Formula, Space group, System, expt., Functional, Remark, Result
monoclinic C₆H₆INO, "P2₁, #4", -, -, HSE06+D3(BJ), -, lowest optical phonon at the zone centre (negative if imaginary) 26.15 cm⁻¹
trigonal SnAl₂Co₂, "P3̄m1, #164", -, -, HSE, doubtful: it includes the strain energy of another functional's geometry, energy of formation -0.1 eV per atom
orthorhombic BiTaLi₆O₈, "Fmm2, #42", -2% uniaxial strain along [010], -, r²SCAN+SOC, doubtful, hole mass (harmonic mean over directions) 2.658 m_e
Nb2Co2SiGe, P-4m2, -, -, GGA-PBEsol, without LO-TO splitting, top optical phonon 358 cm⁻¹
monoclinic ordered MoS₀.₅Se₁.₅, "Cm, #8", -, -, rev-vdW-DF2, -, volume 21 Å³ per atom
rhombohedral GeI₃, "R3̄, #148", -3% biaxial strain in the (10-10) plane, -, PET-OMAD-S+D3(BJ) (machine-learned potential), -, volume 35 Å³ per atom
4H-SnS2, P63mc, -1% uniaxial strain along [11-20], "unstrained SnS2 (CdI2 type (C6), P-3m1): smallest direct gap 2.88 eV (direct transition, optical absorption)", rev-vdW-DF2, -, calculated smallest direct gap 1.329 eV
monoclinic InLuCl₂Br₄, "C2, #5", -, -, rev-vdW-DF2, -, calculated smallest direct gap 2.571 eV
rhombohedral ordered In₀.₆Al₀.₄As, "R3m, #160", on the lattice of In3Al2Sb5, -, WC, -, calculated band gap 0.0 eV
tetragonal Nb₂BaAg₂O₇, "I4/mmm, #139", -, -, r²SCAN, -, hole mass (harmonic mean over directions) 1.678 m_e
tetragonal CuCoBa₂N, "P4/mmm, #123", on the lattice of Ba2CoAuN, -, MS0, doubtful, largest spin moment on one atom 1.150 μB
trigonal HfBaN₂O₈, "P3̄m1, #164", -, -, HSE, doubtful, hole mass (harmonic mean over directions) 2.906 m_e